{"compound": "Al2Au2AgCu2", "space_group": "C2/m, no. 12", "method": "DFT (r2SCAN)", "N(EF) with SOC [per eV per atom]": 0.25}
{"compound": "K3NaN2O6", "space_group": "P-3m1, no. 164", "method": "hybrid DFT (HSE06)", "maximum absolute local magnetic moment on N (atomic-sphere integration) [Bohr magnetons]": 0.28, "maximum absolute local magnetic moment on O (atomic-sphere integration) [Bohr magnetons]": 0.10}
{"compound": "Au5Pd6Ni", "space_group": "Immm, no. 71", "method": "DFT (r2SCAN)", "spontaneous magnetization [T]": 0.11, "spin polarization P at the Fermi energy [%]": -21}
{"compound": "Ba2MnCl6", "space_group": "P21/c", "method": "r2SCAN+U+rVV10", "electron effective mass mn* (density of states) [m_e]": 2.4, "conduction-band effective DOS at 300 K [cm^-3]": 9.2e+19, "energy offset of the next same-spin conduction band [eV]": 0.22, "hole DOS effective mass [m_e]": 24, "effective density of states at the valence band edge at 300 K [cm^-3]": 2.9e+21, "E(VB) − E(VB−1) in the spin channel of the valence-band maximum [eV]": 0.21}
{"compound": "Ga4AuAg3Sr2", "space_group": "P-4m2, no. 115", "method": "DFT (r2SCAN)", "reflectivity at 450 nm [%]": 65, "reflectivity at 550 nm [%]": 73, "reflectivity at 633 nm [%]": 75, "reflectivity at 650 nm [%]": 75}
{"compound": "C8H10Cl6Mo2O5S", "space_group": "P-1, no. 2", "method": "r2SCAN+rVV10", "formation energy per atom [eV/atom]": -0.65}
{"compound": "Sn3Pd2Y3", "space_group": "P-62m, no. 189", "method": "DFT (r2SCAN)", "mean Bader basin volume V_Bader of Y [Å^3]": 15.8, "mean Bader basin volume V_Bader of Pd [Å^3]": 25.0, "mean Bader basin volume V_Bader of Sn [Å^3]": 30.2}
{"compound": "Ga4Zn3CuCa2", "space_group": "P-4m2, no. 115", "method": "DFT (r2SCAN)", "spectral width of the hyperbolic regime [eV]": 0.00, "average interband dielectric loss factor ε″ over the 800–2500 nm band": 23}
{"compound": "NbInO3", "space_group": "R-3, no. 148", "method": "DFT (r2SCAN)", "electron eff. mass (ab plane) [m_e]": 1.6, "effective mass of electrons along the crystallographic c axis [m_e]": 1.4}
{"compound": "FeSrF5", "space_group": "P21/c, no. 14", "method": "r2SCAN+U", "G [GPa]": 30.7, "Young's modulus (Y) [GPa]": 79.2, "Poisson ratio": 0.29, "density [g/cm³]": 4.22, "B [GPa]": 63.2, "elastic anisotropy (universal index)": 0.68}
{"compound": "ZnRh5", "space_group": "C2/m, no. 12", "method": "DFT (r2SCAN)", "elastic constant C44 [GPa]": 101, "elastic constant C55 [GPa]": 106, "elastic constant C66 [GPa]": 128, "elastic constant C15 [GPa]": 26.9, "elastic constant C25 [GPa]": -25.3, "elastic constant C35 [GPa]": -1.4}
{"compound": "Al3MnLa3Si2", "space_group": "P-62m, no. 189", "method": "DFT (r2SCAN)", "5d orbital population per La atom (occupied states)": 2.3, "DOS-weighted average of E − EF over occupied La 5d states [eV]": -2.34, "4f orbital population per La atom (occupied states)": 0.2, "DOS-weighted average of E − EF over occupied La 4f states [eV]": -1.70, "3d orbital population per Mn atom (occupied states)": 5.6, "DOS-weighted average of E − EF over occupied Mn 3d states [eV]": -3.05}
{"compound": "hafnium tetrafluoride", "space_group": "P21/c, no. 14", "method": "DFT (r2SCAN)", "electron effective mass m* [m_e]": 2.70}
{"compound": "PtCa2Si2", "space_group": "C2/m, no. 12", "method": "DFT (r2SCAN)", "ε2 at 0.5 eV excluding the intraband (Drude) term": 44, "ε2 at 0.75 eV excluding the intraband (Drude) term": 38, "ε2 at 1 eV excluding the intraband (Drude) term": 29, "ε2 at 1.25 eV excluding the intraband (Drude) term": 22, "ε2 at 1.5 eV excluding the intraband (Drude) term": 15, "ε2 at 2 eV excluding the intraband (Drude) term": 14}
{"compound": "In3AuNi2Y3", "space_group": "P-62m, no. 189", "method": "DFT (r2SCAN)", "nearest-neighbour bond length d(Ni–In) [Å]": 2.77, "nearest-neighbour bond length d(Au–In) [Å]": 2.83, "nearest-neighbour bond length d(Y–Ni) [Å]": 2.99}
{"compound": "Rh3Ni3V2", "space_group": "Pmmm, no. 47", "method": "DFT (r2SCAN)", "magnetic moment at the V site [Bohr magnetons]": -0.60}
{"compound": "PbEu", "space_group": "P4/mmm, no. 123", "method": "DFT (r2SCAN)", "worst-axis resistivity scaling figure of merit ρ0 × λ [×10⁻¹⁶ Ω m²]": 122}
{"compound": "TaCuZn", "space_group": "I4mm", "method": "DFT (r2SCAN)", "wavelength of the reflectance dip [nm]": 520, "reflectivity at the dip [%]": 40}
{"compound": "CrPbRbF6", "space_group": "P3, no. 143", "method": "r2SCAN with spin–orbit coupling", "magnetocrystalline anisotropy constant [MJ/m³]": 0.046, "magnetic anisotropy ΔE [meV per magnetic atom]": 0.040, "magnetization due to electron spin [T]": 0.25}
{"compound": "TaLiCl6", "space_group": "P-31m, no. 162", "method": "r2SCAN+rVV10", "E_above_hull [meV atom⁻¹]": 37, "energy of cohesion [eV/atom]": 3.97, "density [g/cm³]": 3.32, "formation enthalpy with spin-orbit coupling [eV/atom]": -1.742}
{"compound": "ZnCoGe", "space_group": "P42/mmc, no. 131", "method": "DFT (r2SCAN)", "Vzz(Co) [×10²¹ V/m²]": -0.99, "EFG asymmetry (Co)": 0.00, "modulus of the cobalt nuclear quadrupole coupling e²Qq/h [MHz]": 10.0, "max. NQR freq. (Co) [MHz]": 2.14, "Vzz(Zn) [×10²¹ V/m²]": 10.0, "EFG asymmetry (Zn)": 0.74}
{"compound": "L21 GaPd2Sc", "method": "DFT (r2SCAN)", "formation energy per atom [eV/atom]": -0.88}
{"compound": "Ag2CrO4", "space_group": "Fddd", "method": "DFT (r2SCAN)", "hole mass along the b-axis [m_e]": 1.2, "m*h,a [m_e]": 1.3, "hole effective mass along the c axis [m_e]": 5.5}
{"compound": "NiMoHf2", "space_group": "P4/mmm, no. 123", "method": "DFT (r2SCAN)", "Hf 5d projected DOS at the Fermi level (states/eV per Hf atom)": 0.59, "Mo 4d projected DOS at the Fermi level (states/eV per Mo atom)": 1.11, "Ni 3d projected DOS at the Fermi level (states/eV per Ni atom)": 0.41}